When LuMg3 (Pm-3m) is calculated with revPBE, the average DOS within approximately ±0.2 eV of the Fermi level is 0.787 states/eV per atom and the average Fermi velocity is 5.462 10⁵ m/s. When CdSnPBi (R3m) (using the CdSnPSb cell parameters) is calculated with PBE+D3(BJ) (remark: doubtful: differences from other cells or methods may come from unequal k-meshes, smearings or other settings; without LO-TO splitting), the top zone-centre optical mode is 299 cm^-1. We ran PBEsol on CsCl-type lithium auride (Pm-3m) and found that its ρ is 11.52 g/cm^3. When CoCu3Sn4 (P3m1) (using the CoCu3In4 cell parameters) is calculated with PBEsol, the mean nearest-neighbor separation is 2.645 angstrom and the average nearest-neighbor distance at the 12-coordinate Sn site is 3.072 angstrom.